formula  space group  theory  r2SCAN+U average phonon linewidth-to-frequency ratio at 300 K [%]
pyrochlore Lu<sub>2</sub>V<sub>2</sub>O<sub>7</sub>  Fd-3m  Boltzmann equation in r2SCAN+U  13.3